Calculations on tetragonal YBiO₄ in I4₁/amd with MACE-MPA-0 (machine-learned potential) (remark: without LO-TO splitting) yield a top zone-centre optical mode of 600 cm-1.
With PET-OMat-S (machine-learned potential), we obtain for hexagonal CoNi₅ in P6̄2m a bulk elastic modulus of 197 GPa.
With HSE06+D3(BJ), we obtain for monoclinic C₁₆H₁₀ZnN₄S₄ in C2 a calculated lowest direct bandgap of 3.672 eV.
Calculations on cubic Ti₇Ni in Im3̄m with GGA-PBEsol yield a density of states within about 0.2 eV of the Fermi energy of 1.987 states/eV per atom, a G_H of 27.12 GPa, an aggregate Young's modulus Y (VRH) of 75.80 GPa, an elastic stiffness constant C11 of 141.8 GPa, an elastic stiffness constant C12 of 114.1 GPa and an elastic stiffness constant C44 of 42.36 GPa.
Calculations on monoclinic Y₂CuAgSe₄ in C2/m (C2/m site ordering, fraction of unlike pairs = 0%) with optB88-vdW yield a calculated electronic band gap of 1.23 eV.
With r²SCAN, we obtain for Ta2Nb2VN5 in P-6m2 (+1.5% biaxial strain in the (0001) plane) a cell parameter a of 2.959 Å, a lattice parameter c of 14.10 Å, a density of 10.38 g/cc, a mean nearest-neighbor separation of 2.207 Å, a shortest V–X distance (X in the first shell) of 2.154 Å and a longest center-to-vertex distance in the V coordination polyhedron of 2.154 Å.
Calculations on orthorhombic Os₂Fe₄GaSn in Amm2 (-1.2% biaxial strain parallel to (010)) with GGA-PBEsol yield a longest center-to-vertex distance in the Os coordination polyhedron of 2.796 Å and an ε_⊥ (normal to the (010) plane) of 1.221 %.
Calculations on rhombohedral ScInS₂ in R3m with r²SCAN yield a formation enthalpy of -1.50 eV atom⁻¹.